{"formula": "Bi2BaSb", "sg": "P3121, #152", "case": "metal: Li, role: anode", "xc": "optB86b-vdW", "V_avg (vs. Li, lower cutoff 0.05 V) [V]": 0.77, "capacity for lithium uptake on discharge to 0.05 V [mAh/g]": 277, "ΔV/V (Li half-cell, discharged to 0.05 V) [%]": 92}
{"formula": "NdVO4", "sg": "I41/amd", "case": "metal: Li, role: anode", "xc": "r2SCAN meta-GGA", "V_avg (vs. Li, lower cutoff 0.05 V) [V]": 0.89, "capacity for lithium uptake on discharge to 0.05 V [mAh/g]": 517, "ΔV/V (Li half-cell, discharged to 0.05 V) [%]": 27}
{"formula": "Pa2CuO6", "sg": "P21/c, #14", "xc": "r2SCAN meta-GGA", "V_avg (vs. Li, lower cutoff 0.05 V) [V]": 0.64, "capacity for lithium uptake on discharge to 0.05 V [mAh/g]": 517, "ΔV/V (Li half-cell, discharged to 0.05 V) [%]": 83}
{"formula": "CrAcS3", "sg": "Pnma, #62", "xc": "r2SCAN meta-GGA", "V_avg (vs. Li, lower cutoff 0.05 V) [V]": 1.15, "capacity for lithium uptake on discharge to 0.05 V [mAh/g]": 286, "ΔV/V (Li half-cell, discharged to 0.05 V) [%]": 53}